Simulation summary

We ran r²SCAN+rVV10 on Ca4Bi2O in I4/mmm and found that its density-of-states mass of the electrons is 0.32 mₑ, its electron mass in the lightest direction is 0.19 mₑ, its electron mass in the heaviest direction is 1.08 mₑ, its electrons' distance to the next band at their edge is 0.42 eV, its density-of-states mass of the holes is 0.69 mₑ and its hole mass in the lightest direction is 0.31 mₑ.
We ran r²SCAN+rVV10 on HgYCsSe3 in Cmcm, no. 63 and found that its density-of-states mass of the electrons is 0.29 mₑ, its electron mass in the lightest direction is 0.24 mₑ, its electron mass in the heaviest direction is 0.49 mₑ, its electrons' distance to the next band at their edge is 0.87 eV, its density-of-states mass of the holes is 1.06 mₑ and its hole mass in the lightest direction is 0.29 mₑ.
We ran r²SCAN+U on α-iron sesquioxide and found that its density-of-states mass of the electrons is 26.05 mₑ, its electrons' least distance to the next band, among the states near their edge is 0.01 eV, its electron mass in the lightest direction is 5.60 mₑ, its electron mass in the heaviest direction is 33.14 mₑ, its electrons' distance to the next band at their edge is 0.21 eV and its density-of-states mass of the holes is 5.85 mₑ.
We ran r2SCAN on tin(II) selenide in Pmn21, no. 31 and found that its density-of-states mass of the electrons is 0.55 mₑ, its electron mass in the lightest direction is 0.25 mₑ, its electron mass in the heaviest direction is 0.35 mₑ, its electrons' distance to the next band at their edge is 0.50 eV, its density-of-states mass of the holes is 1.57 mₑ and its hole mass in the lightest direction is 0.39 mₑ. As measured, SnSe (orthorhombic, distorted NaCl, Pnma) has a hole mass of 0.15 m_e.
When CdSb2Br2 in P-3m1, no. 164 is calculated with r²SCAN+D4, the density-of-states mass of the electrons is 0.19 mₑ, the electrons' least distance to the next band, among the states near their edge is 1.32 eV, the electron mass in the lightest direction is 0.20 mₑ, the electron mass in the heaviest direction is 0.21 mₑ, the electrons' distance to the next band at their edge is 1.44 eV and the density-of-states mass of the holes is 1.50 mₑ.
We ran r²SCAN+rVV10 on GaSr2N2I in R-3m, no. 166 and found that its density-of-states mass of the electrons is 0.42 mₑ, its electron mass in the lightest direction is 0.36 mₑ, its electron mass in the heaviest direction is 0.49 mₑ, its electrons' distance to the next band at their edge is 2.60 eV, its density-of-states mass of the holes is 10.30 mₑ and its hole mass in the lightest direction is 3.73 mₑ.
We ran r2SCAN on Cu2SrSiSe4 in I222, no. 23 and found that its density-of-states mass of the electrons is 0.396 mₑ, its electron mass in the lightest direction is 0.318 mₑ, its electron mass in the heaviest direction is 0.528 mₑ, its electrons' distance to the next band at their edge is 1.38 eV, its density-of-states mass of the holes is 0.44 mₑ and its hole mass in the lightest direction is 0.301 mₑ.
When RhPtSeBr5 in P-1, no. 2 is calculated with r²SCAN+rVV10, the density-of-states mass of the electrons is 1.71 mₑ, the electron mass in the lightest direction is 0.52 mₑ, the electron mass in the heaviest direction is 4.28 mₑ, the electrons' distance to the next band at their edge is 0.27 eV, the density-of-states mass of the holes is 2.61 mₑ and the hole mass in the lightest direction is 1.10 mₑ.
We ran r2SCAN on InPb2SbO6 in R3, no. 146 and found that its density-of-states mass of the electrons is 0.60 mₑ, its electron mass in the lightest direction is 0.46 mₑ, its electron mass in the heaviest direction is 0.68 mₑ, its electrons' distance to the next band at their edge is 4.25 eV, its density-of-states mass of the holes is 6.27 mₑ and its hole mass in the lightest direction is 1.40 mₑ.
We ran r²SCAN+rVV10 on MgS2 in Pnnm and found that its density-of-states mass of the electrons is 3.00 mₑ, its electron mass in the lightest direction is 0.56 mₑ, its electron mass in the heaviest direction is 0.99 mₑ, its electrons' distance to the next band at their edge is 0.23 eV, its density-of-states mass of the holes is 2.52 mₑ and its hole mass in the lightest direction is 0.47 mₑ.
When FeLi4Sb2 in Pma2, no. 28 is calculated with r2SCAN, the density-of-states mass of the electrons is 3.04 mₑ, the electron mass in the lightest direction is 1.58 mₑ, the electron mass in the heaviest direction is 3.11 mₑ, the electrons' distance to the next band at their edge is 0.15 eV, the density-of-states mass of the holes is 0.95 mₑ and the hole mass in the lightest direction is 0.36 mₑ.
When TlGaO2 in R32 is calculated with r2SCAN, the density-of-states mass of the electrons is 3.78 mₑ, the electron mass in the lightest direction is 0.45 mₑ, the electron mass in the heaviest direction is 4.10 mₑ, the electrons' distance to the next band at their edge is 1.91 eV, the density-of-states mass of the holes is 1.92 mₑ and the hole mass in the lightest direction is 0.70 mₑ.
We ran r2SCAN on barium monoferrite (Fe2BaS4) and found that its density-of-states mass of the electrons is 6.90 mₑ, its electron mass in the lightest direction is 2.97 mₑ, its electron mass in the heaviest direction is 3.05 mₑ, its electrons' distance to the next band at their edge is 0.10 eV, its density-of-states mass of the holes is 6.78 mₑ and its hole mass in the lightest direction is 0.77 mₑ.
When antimony selenide bromide in Pnma, no. 62 is calculated with r²SCAN+D4, the density-of-states mass of the electrons is 1.14 mₑ, the electrons' least distance to the next band, among the states near their edge is 0.00 eV, the electron mass in the lightest direction is 0.24 mₑ, the electron mass in the heaviest direction is 0.72 mₑ, the electrons' distance to the next band at their edge is 0.35 eV and the density-of-states mass of the holes is 1.41 mₑ.
We ran r²SCAN+rVV10 on SnCsI2Cl in Pnma, no. 62 and found that its density-of-states mass of the electrons is 0.42 mₑ, its electron mass in the lightest direction is 0.14 mₑ, its electron mass in the heaviest direction is 1.81 mₑ, its electrons' distance to the next band at their edge is 0.06 eV, its density-of-states mass of the holes is 0.10 mₑ and its hole mass in the lightest direction is 0.06 mₑ.
We ran r²SCAN+D4 on PoS2 in P-3m1, no. 164 and found that its density-of-states mass of the electrons is 0.25 mₑ, its electrons' least distance to the next band, among the states near their edge is 1.07 eV, its electron mass in the lightest direction is 0.14 mₑ, its electron mass in the heaviest direction is 0.97 mₑ, its electrons' distance to the next band at their edge is 1.14 eV and its density-of-states mass of the holes is 1.07 mₑ.